{"formula": "Cu2GeS2Se(010) slab", "sg": "Imm2, orthorhombic", "case": "film thickness 11.2 Å", "xc": "DFT (PBEsol)", "work function [eV]": 4.61}
{"formula": "Hf3Ir2Au3", "sg": "P-62m, hexagonal", "case": "neutral missing Ir atom (v_Ir), simulation box of 24 atoms", "xc": "hybrid DFT (HSE06)", "density of states within about 0.4 eV of the Fermi level [states/eV per atom]": 0.418}
{"formula": "YAg", "sg": "Pm-3m, cubic", "xc": "vdW-DF-cx", "density of states within about 0.4 eV of the Fermi level [states/eV per atom]": 0.839}
{"formula": "NpO2F2", "sg": "R-3m", "xc": "r2SCAN+D3(BJ)", "volume [Å³/atom]": 15.5}
{"formula": "LuPdAu3", "sg": "Cm, monoclinic", "xc": "DFT (PBEsol)", "density of states within about 0.4 eV of the Fermi level [states/eV per atom]": 0.374, "highest zone-centre vibration of the computed cell [cm⁻¹]": 141.4, "energy of mixing from LuPd4 and LuAu4 in the I4/m structure [meV/atom]": -25.37}
{"formula": "RbKCl2", "sg": "Fm-3m", "case": "(110) surface, 10.8 Å film", "xc": "DFT (r2SCAN)", "electron affinity [eV]": 0.73}
{"formula": "CrCoPt2", "sg": "P4/mmm, tetragonal", "xc": "HISS", "calculated band gap [eV]": 0.00}
{"formula": "Ti3Fe5RuGe3", "sg": "Imm2, orthorhombic", "xc": "hybrid DFT (HSE06)", "shear modulus (Hill average) [GPa]": 161.9, "Young's modulus (Hill average) [GPa]": 397.6, "Poisson's ratio (Hill average)": 0.228, "longitudinal speed of sound in a polycrystal [km/s]": 7.336, "transverse speed of sound in a polycrystal [km/s]": 4.357, "elastic Debye temperature [K]": 626.8}
{"formula": "Hf5VC2N4", "sg": "P3m1, trigonal", "case": "neutral missing N atom (Va_N) (site 3 of 4), 48-atom supercell, elemental reference states", "xc": "DFT (r2SCAN)", "remark": "doubtful: the cells may differ in a second way, such as a distortion that only some of them made, so their differences needn't come from the stated change", "defect formation energy [eV]": 3.38}
{"formula": "Ni2AgAl3", "sg": "P4/mmm", "xc": "MACE-MPA-0 (machine-learned potential)", "energy of formation [eV/atom]": -0.45}
{"formula": "Zn8S3Se5", "sg": "R3m", "xc": "DD-r2SCANH+SOC", "calculated widest gap near the Fermi level [eV]": 2.623, "calculated gap between filled and empty levels [eV]": 2.623}
{"formula": "ordered Mg0.25Cd0.5Hg0.25Te", "case": "(11-20) film, thickness ~9 Å, S replacing the outermost Te atoms", "xc": "hybrid DFT (HSE06)", "electron affinity [eV]": 4.18}
{"formula": "Mn3Al10", "sg": "P63/mmc", "case": "Re substituting for Mn, 1 in 6", "xc": "PET-OMat-S (machine-learned potential)", "substitution energy [eV]": 0.16}
{"formula": "Mo2Ga2C", "sg": "P63/mmc, hexagonal", "case": "Ir-for-Mo substitution (Ir_Mo), 1 out of 16", "xc": "hybrid DFT (HSE06)", "density of states within about 0.4 eV of the Fermi level [states/eV per atom]": 0.305}
{"formula": "Mn2Cr3FeO8", "sg": "R-3m, rhombohedral", "case": "neutral missing Cr atom (v_Cr), simulation box of 28 atoms", "xc": "r2SCAN+rVV10", "net spin moment of the cell [μB]": 2, "largest spin moment on one atom [μB]": 4.063}
{"formula": "Ca4BiTe2Br(100) slab", "sg": "I4/mmm, tetragonal", "case": "film thickness 9.4 Å", "xc": "DFT (r2SCAN)", "ionization energy [eV]": 4.01}
{"formula": "ordered PtNiGe0.5Si0.5", "sg": "P4mm, tetragonal", "xc": "HISS", "density of states within about 0.4 eV of the Fermi level [states/eV per atom]": 0.099}
{"formula": "Ta5Nb3C4", "sg": "Cm", "case": "W substituting for Nb (site 1 of 3), 11.1% W", "xc": "DFT (r2SCAN)", "density of states within about 0.4 eV of the Fermi level [states/eV per atom]": 0.291}
{"formula": "MgFeF4(001) slab", "sg": "C2/c, monoclinic", "case": "film thickness 3.6 Å", "xc": "BEEF-vdW", "largest spin moment on one atom [μB]": 3.650}
{"formula": "HfCoAl(10-10) slab", "sg": "P-62m, hexagonal", "case": "film thickness 11.8 Å", "xc": "PET-OMat-S (machine-learned potential)", "surface energy [J/m2]": 1.96}
{"formula": "ordered Hf0.5Zr0.5SnS4", "case": "(100) film, thickness ~12 Å, Se replacing the outermost S atoms", "xc": "DFT (PBEsol)", "calculated smallest direct gap [eV]": 0.268}
{"formula": "Al4P2BiAs", "sg": "I-4, tetragonal", "xc": "DFT (r2SCAN)", "transverse speed of sound in a polycrystal [km/s]": 3.266, "elastic Debye temperature [K]": 377.2}
{"formula": "Ba3Sc2Sb4", "sg": "C2/m, monoclinic", "xc": "DFT (r2SCAN)", "calculated gap between filled and empty levels [eV]": 0.181}
{"formula": "CaZnIn4(110) slab", "sg": "Cmcm, orthorhombic", "case": "film thickness 8.6 Å", "xc": "DFT (LDA)", "remark": "doubtful", "density of states within about 0.2 eV of the Fermi level [states/eV per atom]": 0.400}
{"formula": "Pt4NiAlCo4", "sg": "Cmmm, orthorhombic", "xc": "r2SCAN+rVV10", "net moment [μB/atom]": 0.95}
{"formula": "WMo4Si3", "sg": "I4/mcm", "case": "(101) surface, 10.9 Å film", "xc": "DFT (r2SCAN)", "mean distance to the nearest neighbour [Å]": 2.521, "distance between the film's outermost nuclei [Å]": 9.616, "shortest distance between two atoms [Å]": 2.463}
{"formula": "MnPdS2(11-20) slab", "sg": "R-3m, rhombohedral", "case": "film thickness 6.2 Å", "xc": "DFT (r2SCAN)", "net moment [μB/atom]": 0.80}
{"formula": "Cu3Ag3Sn2Sb2", "sg": "Pm, monoclinic", "xc": "AM05", "remark": "doubtful", "density of states within about 0.4 eV of the Fermi level [states/eV per atom]": 0.386}
{"formula": "Ti2Ni3Si4", "sg": "P21/c", "case": "Zr substituting for Ti, 1 in 8", "xc": "SevenNet-l3i5 (machine-learned potential)", "substitution energy [eV]": -0.36}
{"formula": "AuCd-type NbPt(100) slab", "case": "film thickness 9.2 Å", "xc": "hybrid DFT (HSE06)", "remark": "doubtful: it includes the strain energy of another functional's geometry", "surface energy [J/m2]": 2.39}
{"formula": "Ag8Cu", "sg": "P-31m, trigonal", "case": "neutral Cu on the Ag site (Cu_Ag) (next to 9 Ag and 3 Cu), 27-site supercell, μ_Cu at the Cu-rich limit", "xc": "DFT (r2SCAN)", "defect formation energy [eV]": 0.42}
{"formula": "Ba2OsH6", "sg": "Fm-3m, cubic", "case": "neutral missing Ba atom (v_Ba), simulation box of 36 atoms", "xc": "TASK", "net spin moment of the cell [μB]": 2, "largest spin moment on one atom [μB]": 0.515}